Crystal  System  Functional  Remark  Result
H_i defect in amorphous In-Zn oxide, cation ratio In:Zn = 5:1  EF = E_CBM, μ = ½E(H2)  HISS  a learned potential made the glass; the activation energy is too high, to judge by measurements; some of HISS's saddles weren't converged  σ(E_f,min + Em,LR) over samples, q = +1 0.10 eV
vacant O site in amorphous In–Ga–Zn oxide (In:Ga:Zn = 4:1:1)  EF = E_CBM, μ = ½E(O2)  HSE06  a learned potential made the glass; not checked against measurements  σ(E_f,min + Em,LR) over samples, q = +2 0.28 eV